{"formula": "trigonal SSe7TaW3", "sg": "P3m1, no. 156", "case": "-1.5% [11-20] uniaxial strain", "xc": "rev-vdW-DF2", "calculated band gap Eg [eV]": 0.00}